Q: What does r2SCAN+rVV10 give for the reaction Nb-O + H2S → Nb-SH + H-O of one molecule with one Nb-O bond in glassy Nb2O5 (one scissile bond of 3.39 Å selected for a low-lying transition state, with 5 O around the target Nb and 2 Nb around the leaving O, whose other bonds are at 113° and 134° to it) (remark: a learned potential made the glass; other bonds change too; rough, as the saddle's unstable mode wasn't resolved; the attacked bond doesn't fully break; a higher saddle may lie on the way; counted from a lower form of the glass)?
A: The ZPE correction to the barrier measured from the separated reactants (free gas and empty glass) is 0.04 eV.

Q: What does r2SCAN+rVV10 give for the reaction HCl(g) → Cl* + H* (dissociative adsorption; Cl goes to the In adatom and H to the In rest atom) at an adatom and the nearest rest atom (bare In and bare In) on clean (2×2)-reconstructed InN(0001) with indium adatoms (periodic surface cell, 1.30 nm²)?
A: The ZPE correction to the transition state energy, referenced to the separated reactants is -0.04 eV.

Task: estimate the r2SCAN+rVV10 result for the etch step COF2(g) → COF (on 2 Si) + F (on 1 Si) (COF2 breaking its C-F bond) on bare Si(100) slab with p(2×2) buckled dimer rows (1.18 nm^2 surface supercell) (remark: the saddle covers only a later part of the step).
Answer: ZPE correction to the transition-state energy (vs. separated reactants) -0.01 eV

Q: What does r2SCAN+rVV10 give for the reaction Se-Se + HF → Se-F + H-Se of one molecule with one Se-Se bond in amorphous As2Se3 (at one 2.37 Å bond picked as typical, with the attacked Se bonded to 1 Se and 1 As, and the leaving Se to 1 Se and 1 As at an angle of 90° to the bond) (remark: a learned potential made the glass; other bonds change too)?
A: The ZPE correction to the barrier measured from the separated reactants (free gas and empty glass) is -0.06 eV.